Calculated properties

Q: What does RPBE//rev-vdW-DF2 give for cyclo[CCHCHCHCHCH]* → cyclo[CCCHCHCHCH]* + H* on Ru(10-11)?
A: The ETS − EIS, with the adsorbed reactant as initial state is 0.50 eV.

Q: What does RPBE//rev-vdW-DF2 give for the reaction cyclo[C(CH2CH3)(O)CHCHCHCHCH]* → PhEt* + O* on Mo(110) (PhEt: ethylbenzene)?
A: The ETS − EIS, with the adsorbed reactant as initial state is 0.21 eV.

Q: What does optB88-vdW//rev-vdW-DF2 give for the surface reaction BHCl2_ads → BHCl_ads + Cl_ads on single-crystal Rh(111) (remark: the same calculation in rev-vdW-DF2 missed its lab check; further bonds break past the saddle)?
A: The ETS − EIS, with the adsorbed reactant as initial state is 0.12 eV and the apparent activation barrier, referenced to the gas-phase reactant is -1.50 eV.